DFT results

Within DFT-r2SCAN, substitutional B on the Sc site in bixbyite scandium sesquioxide (at the 24d position, 6 × O at ⟨d⟩ = 2.12 Å) is found to have a nearest-neighbour B–O distance, charge state 0 of 1.41 Å, an off-centre displacement of the B atom at charge 0 of 0.99 Å, a nearest-neighbour B–O distance, charge state -2 of 1.39 Å and an off-centre displacement of the B atom at charge -2 of 1.52 Å.

cleavage of the SnBr₃–Cl bond in gas-phase SnClBr₃ was studied in ωB97M-V//ωB97X-D3(BJ) (remark: not checked against measurements), where its 0 K bond dissociation energy equals 3.49 eV.

tetragonal YAgSb₂ in P4/nmm (r2SCAN-optimized geometry) was studied in HSE06 + Boltzmann transport with a constant mean free path (remark: not checked against measurements), where its transverse orbital magnetoresistance ratio averaged over three axes for field times mean free path of 100 T nm equals 3.8 %, its transverse orbital magnetoresistance ratio averaged over three axes for field times mean free path of 1000 T nm equals 100 %, its orbital Δρ_∥/ρ_0 averaged over three axes at Bℓ = 100 T·nm equals 2.4 % and its orbital Δρ_∥/ρ_0 averaged over three axes at Bℓ = 1000 T·nm equals 33 %.

Within transition-state theory with Eckart tunneling on ωB97M-V//ωB97X-D3(BJ), the gas-phase protolysis SiH(CH3)3 + HCl → SiHCl(CH3)2 + CH4 (remark: this method missed its lab check on rates) is found to have a log10 of the high-pressure-limit rate constant (cm³ molecule⁻¹ s⁻¹) at 100 °C of -33.9, a log10 of the high-pressure-limit rate constant (cm³ molecule⁻¹ s⁻¹) at 200 °C of -29.5, a log10 of the high-pressure-limit rate constant (cm³ molecule⁻¹ s⁻¹) at 300 °C of -26.6 and a log10 of the high-pressure-limit rate constant (cm³ molecule⁻¹ s⁻¹) at 400 °C of -24.5.